Q: What does a mean-field microkinetic model on r²SCAN+rVV10//rev-vdW-DF2 (worse than guessing on published processes) give for thermal atomic layer deposition of Mo on Mo(321) from MoO2I2 and NH3, with MoO2I2 dosed first (doses: 10 Pa for 2 s then 100 Pa for 10 s, with 5 s purges) (remark: this model missed its lab check; every site acts as a step edge in the model; saturation is unsure, as dense layers rebuild the surface; no growth of Mo, with solid MoO2 favoured; that may be false, as this functional puts deposition too far uphill; the precursor alone deposits more if its residues can form a compound)?
A: The net growth per cycle of molybdenum at a deposition temperature of 300 °C is 0.00 atoms/nm².